{"compound": "Cd2Zn2S3Se", "space_group": "Cmm2", "system": "uniaxial [010] strain of +3.6%, laterally clamped", "method": "BEEF-vdW", "strain energy [meV atom⁻¹]": 7.512, "uniaxial normal stress (compression negative) [GPa]": 2.963}